We ran HSE on the NbTiZr2N4(1 1 0) surface (space group P4mm) (11.1 Å thick layer) (remark: doubtful: it includes the strain energy of another functional's geometry) and found that its surface energy σ is 1.30 J m⁻².

We ran r2SCAN+SOC on the Ta3Zr2Ge4(0 1 0) surface (space group P21/c) (13.9 Å thick layer) (remark: doubtful: it includes the strain energy of another functional's geometry) and found that its surface energy σ is 2.20 J m⁻².

We ran DFT-LDA on the AlAg2(0 1 0) surface (space group P21/m) (6.0 Å thick layer) (remark: doubtful: it includes the strain energy of another functional's geometry) and found that its surface energy σ is 1.23 J m⁻².

We ran r2SCAN+rVV10 on the V3Sc2O8(1 0 0) surface (space group C2/m) (5.0 Å thick layer) (remark: doubtful: it includes the strain energy of another functional's geometry) and found that its surface energy σ is 1.86 J m⁻².

We ran r²SCAN on the Hg4CdS2Se3(0 1 0) surface (space group Imm2) (8.5 Å thick layer) and found that its surface energy σ is 0.23 J m⁻².

When the Al4Co5Fe(1 1 0) surface (space group P4/mmm) (4.0 Å thick layer) is calculated with GGA-PBEsol, the surface energy σ is 2.48 J m⁻².

When the NiCo2Fe(1 1 0) surface (space group P4mm) (3.5 Å thick layer) is calculated with MEAM (force field), the surface energy σ is 1.99 J m⁻².

We ran SG4 on the InAu4Si(1 0 0) surface (space group P-1) (8.9 Å thick layer) (remark: doubtful: it includes the strain energy of another functional's geometry) and found that its surface energy σ is 0.83 J m⁻².

We ran DFT-LDA on the AlPd7Ge2(1 0 0) surface (space group I4/mmm) (6.0 Å thick layer) (remark: doubtful: it includes the strain energy of another functional's geometry) and found that its surface energy σ is 1.75 J m⁻².

We ran r²SCAN on the (100) surface of Ni2Cu13 (space group P-1) (8.1 Å film) and found that its surface energy σ is 1.97 J m⁻².

When the (100) surface of CaAl4 (space group I4/mmm) (10.7 Å film) is calculated with PBEsol+D4, the surface energy σ is 1.02 J m⁻².

When the RbCsHCl(11-20) surface (space group R3m) (4.5 Å thick layer) is calculated with r²SCAN, the surface energy σ is 0.19 J m⁻².

We ran r²SCAN on the Cu4Ag5(0 1 0) surface (space group Fmm2) (5.9 Å thick layer) and found that its surface energy σ is 1.08 J m⁻².

When the Si3C(0 0 1) surface (space group Cmcm) (10.0 Å thick layer) is calculated with MACE-MPA-0 (machine-learned potential), the surface energy σ is 1.31 J m⁻².

We ran optB88-vdW on the (11-20) surface of MgZn2O3 (space group P-3m1) (6.0 Å film) (remark: doubtful: it includes the strain energy of another functional's geometry) and found that its surface energy σ is 2.08 J m⁻².

When the PdCo5Fe(11-20) surface (space group R3m) (5.1 Å thick layer) is calculated with MACE-MPA-0 (machine-learned potential), the surface energy σ is 2.07 J m⁻².

When the In2PdLa(0 0 1) surface (space group Cmcm) (14.9 Å thick layer) is calculated with HSE (remark: doubtful: it includes the strain energy of another functional's geometry), the surface energy σ is 1.08 J m⁻².

When the AgCo2(10-11) surface (space group P-3m1) (4.5 Å thick layer) is calculated with GGA-PBEsol, the surface energy σ is 1.75 J m⁻².

We ran r²SCAN on the (110) surface of Co4Ga3Ge (space group P4/mmm) (8.0 Å film) (remark: doubtful) and found that its surface energy σ is 1.38 J m⁻².

When the Co4Ir3(1 0 1) surface (space group I4/mmm) (7.9 Å thick layer) is calculated with GGA-PBEsol, the surface energy σ is 2.93 J m⁻².

When the (100) surface of Rh2AgGa2 (space group P4/mbm) (14.2 Å film) is calculated with HSE (remark: doubtful: it includes the strain energy of another functional's geometry), the surface energy σ is 1.72 J m⁻².

When the (010) surface of Sn2Si5C (space group Cm) (7.7 Å film) is calculated with r²SCAN, the surface energy σ is 1.23 J m⁻².

We ran GGA-PBEsol on the (0 0 1) surface plane of vanadium (V) (space group Pm-3n) (6.5 Å thick layer) and found that its surface energy σ is 2.88 J m⁻². In the lab, V (bcc, Im-3m) shows a mean surface energy of 2.5 J/m².

When the Zn2NiCo(1 1 0) surface (space group Fm-3m) (8.0 Å thick layer) is calculated with GGA-PBEsol, the surface energy σ is 1.94 J m⁻².

When the (0 0 1) surface plane of aluminum (Al) (space group P4132) (10.4 Å thick layer) is calculated with EAM (force field), the surface energy σ is 0.95 J m⁻². In the lab, Al (Fm-3m) shows a mean surface energy of 1.08 J/m² (solid at melting point).

When the Mo2Si3C5(0 1 0) surface (space group Imm2) (15.3 Å thick layer) is calculated with GGA-PBEsol, the surface energy σ is 1.53 J m⁻².

We ran DFT-LDA on the TiKPSe5(0 0 1) surface (space group C2/m) (13.1 Å thick layer) (remark: doubtful: it includes the strain energy of another functional's geometry) and found that its surface energy σ is 0.10 J m⁻².

When the hexagonal titanium diboride(10-11) surface (6.1 Å thick layer) is calculated with HSE (remark: doubtful: it includes the strain energy of another functional's geometry), the surface energy σ is 3.39 J m⁻².

We ran HSE on the SnAu2Ba2(1 0 0) surface (space group Immm) (7.1 Å thick layer) (remark: doubtful: it includes the strain energy of another functional's geometry) and found that its surface energy σ is 0.57 J m⁻².

When the (101) surface of tetragonal YNbO4 (space group I41/a) (14.0 Å film) is calculated with vdW-DF2 (remark: doubtful: it includes the strain energy of another functional's geometry), the surface energy σ is 1.15 J m⁻².

When the WZrMn2O8(0 1 0) surface (space group Cmmm) (3.5 Å thick layer) is calculated with SevenNet-0 (machine-learned potential) (remark: not the ground state), the surface energy σ is 0.41 J m⁻².

We ran DFT-LDA on the Ga3ZnY3Ge2(10-10) surface (space group P-62m) (12.2 Å thick layer) (remark: doubtful: it includes the strain energy of another functional's geometry) and found that its surface energy σ is 1.24 J m⁻².